| formula | symmetry | case | theory | lowest zone-centre optic mode frequency (negative when imaginary) [cm^-1] |
|---|---|---|---|---|
| Ba4Zr3PbO12 | Im-3m | -0.8% uniaxial strain along [111] | PBEsol | -47.27 |